Simulation summary

Compound & Space group & System & Method & Remark & net spin moment [Bohr magnetons per atom] \\
\hline
Ni4Pd3Al & Fmmm & - & PBEsol & - & 0.26 \\
RbGdSe2 & R-3m & - & MS-PBEl & - & 1.75 \\
Al₅Ni₂Co₂Ru(010) slab & Amm2, no. 38 & slab thickness = 6.0 Å & HSE06 & - & 0.32 \\
PrKS₂(112̄0) slab & R3̄m, no. 166 & slab thickness = 4.1 Å & HSE06 & - & 0.50 \\
Ru₂PuSi₂ & I4/mmm, no. 139 & - & r2SCAN & - & 1.08 \\
CoZnMg₂F₈ & P1̄, no. 2 & - & PBEsol & - & 0.25 \\
Ni₂PdPtFe₂ & P4/mmm, no. 123 & - & PBEsol & - & 1.24 \\
Sr2NiO3Cl & P4/nmm & (100) surface, 9.5 Å film & HSE06 & - & 0.14 \\
Rh₂Co₃Ru₃ & Pmm2, no. 25 & - & r2SCAN & - & 0.81 \\
Ti2VSi2 & P4/mbm & (100) surface, 6.4 Å film & r2SCAN & - & 0.58 \\
OsKOBr₄ & C2/m, no. 12 & 2D slab, 1L & HSE06+D3(BJ) & doubtful & 0.07 \\
zircon-type DyAsO₄ & - & - & HSE06 & - & 0.83 \\
Co₂Fe₇ & P3̄m1, no. 164 & - & LDA & - & 2.22 \\
InAl₂Fe₃Co₆ & Immm, no. 71 & - & r2SCAN+rVV10 & - & 1.29 \\
Co₃Ir₄Ru(110) slab & P4/mmm, no. 123 & slab thickness = 3.7 Å & r2SCAN & - & 1.22 \\
Co₂Cr₂V₃Ta & I4mm, no. 107 & - & PBEsol & - & 0.20 \\